SnGeC2, sheet; PET-OMat-S (machine-learned potential) (remark: doubtful: the cell and its end members may not have kept one structure); alloy formation energy referenced to the corresponding GeC and SnC sheets 47.40 meV per atom